DFT results

ScCo2ZnGe2 (space group P-3m1), Cd substituting for Zn, 1 in 6 by MACE-MPA-0 (machine-learned potential) -> energy of substitution 1.15 eV
monoclinic BiSb₃Se₆ (space group P2₁/m, monoclinic), substitutional Cl impurity at the Se site (site 4 of 6), substituted fraction x = 1/24 by LDA (remark: doubtful: it includes the strain energy of another functional's geometry) -> energy of substitution -0.65 eV